DFT results

Formula; System; Theory; Remark; Result
reaction Ir(Me-amd)(CO)2* + O* → Ir(Me-amd)(CO)* + CO2* on Ir(111); Me-amd: N,N'-dimethylacetamidinate; rev-vdW-DF2; this method puts whole depositions too far uphill; energy change of the surface reaction, each species adsorbed on its own 0.44 eV
amorphous Al2O3 with 7.2 OH per nm²; "reaction Mo(CO)6 → Mo(CO)5* + CO at a full inhibitor layer of butylamine (bound by BuNH2 + OH* → C4H10N* + H2O; 3.6 per nm²), 1.11 nm² cell"; HSE06-D3(BJ)//r²SCAN+rVV10; "not checked against measurements; one patch of a glass that a learned potential made; the slab has a lower form"; adsorbed-product state energy with respect to the isolated reactants 0.69 eV
reaction dmap* → CH3N(CH3)CHCH(CH3)O* + H* on Ni/Si-terminated NiSi(111); dmap: 1-dimethylamino-2-propoxide; rev-vdW-DF2; not checked against measurements; energy change of the surface reaction, each species adsorbed on its own -0.31 eV
non-crystalline SiO2 with 4.1 surface OH per nm²; "reaction O-H* + O-Hf(NEt2)3* → (O)2Hf(NEt2)2* + HNEt2 (later ligand exchange; following O-H* + Hf(NEt2)4 → O-Hf(NEt2)3* + HNEt2; the grafted Hf is bonded to one O of the surface), in-plane supercell area 1.45 nm²"; ωB97M-V//r²SCAN+rVV10; "not checked against measurements; one patch of a glass that a learned potential made"; best-site reaction energy, products separated -0.21 eV
decomposition of the NH adsorbate to H and N adatoms on molybdenum (111); -; optB88-vdW//rev-vdW-DF2; not checked against measurements; energy change of the surface reaction, each species adsorbed on its own -0.37 eV
Si0.5Ge0.5(100) 2×1 with a single Cl bonded to each dimer atom; "etch step (*Ge)2GeCl2 + H(g) → (*Ge)GeHCl2 + *Ge• (H• breaking the Ge-Ge back bond; once the site has reacted with 1 Cl2), at a site where one Ge atom starts bonded to Cl at 2.14, Cl at 2.25, Ge at 2.43, Ge at 2.53 Å, 1.22 nm² cell"; HSE06-D3(BJ)//r²SCAN+rVV10 with a CCSD(T) cluster correction; "not checked against measurements; includes the strain of a crowded layer; one random arrangement of the alloy"; reaction energy relative to the separated reactants -2.18 eV
loss of one H atom from adsorbed CH2C(O)O to the Ru(10-15) surface, leaving CHC(O)O* and H*; -; optB88-vdW//rev-vdW-DF2; not checked against measurements; energy change of the surface reaction, each species adsorbed on its own 0.07 eV
the reaction CH3CH2C* → CH3CHC* + H* on Pt(111); -; RPBE//rev-vdW-DF2; not checked against measurements; energy change of the surface reaction, each species adsorbed on its own 0.46 eV
amorphous HfO2 with 6.7 F/nm²; ligand transfer F* + NbCl5 → Cl* + NbFCl4, which hands Cl to a top Hf atom (originally bonded to 5 F and 1 O), 1.19 nm² slab cell; ωB97M-V//r²SCAN+rVV10; "not checked against measurements; one patch of a glass that a learned potential made; the ligand ends on another atom; the surface is metastable, as it has a lower form"; "energy change of reaction, separated reactants to products after desorption -0.15 eV; E_des(product) 0.83 eV"
Cu2O(100) with 5.6 bridging OH per nm² (a model of copper's native oxide); reaction CoCp2 → Co(C5H5)* + C5H5* (CoCp2 = bis(cyclopentadienyl)cobalt), 1.43 nm² cell; r²SCAN+rVV10; not checked against measurements; adsorbed-product state energy with respect to the isolated reactants 0.43 eV
amorphous-like RuO2 layer on Ru(0001) with 3.8 surface OH per nm² (modelling Ru's native oxide); "reaction Ru(tmm)(CO)3 → Ru(tmm)(CO)2* + CO (Ru(tmm)(CO)3 = tricarbonyl(trimethylenemethane)ruthenium) at a full inhibitor layer of butanethiol (bound by BuSH + OH* → C4H9S* + H2O; 3.8 per nm²), in-plane cell area 1.57 nm²"; optB88-vdW//r²SCAN+rVV10; "not checked against measurements; its electronic state is in doubt; one patch of a glass that a learned potential made; other bonds change too"; ΔE_r for non-interacting reactants going to non-interacting products 1.70 eV
reaction NH* + O* → OH* + N* on Si-terminated CoSi2(111) precovered with 16.1 Si per nm²; slab cell with a surface area of 1.12 nm²; rev-vdW-DF2; "not checked against measurements; the surface itself rearranges"; energy change of the surface reaction, each species adsorbed on its own -0.34 eV